DFT-r2SCAN run on triclinic Rb2LuGaBr5Cl [P1, no. 1] finished: volume = 35.2 A^3/atom
vdW-DF-cx run on cubic TiIrP [F-43m, no. 216], at 2 gigapascals (remark: without LO-TO splitting) finished: highest phonon wavenumber at q = 0 (without LO–TO splitting) = 298 cm^-1
DFT-r2SCAN run on monoclinic K2LiScI3Br3 [Cm, no. 8] finished: calculated VBM–CBM gap = 2.74 eV
DFT-r2SCAN run on tetragonal Zr4CuZn [P4/mmm, no. 123], in the Ti4CuZn lattice (remark: without LO-TO splitting) finished: highest phonon wavenumber at q = 0 (without LO–TO splitting) = 275 cm^-1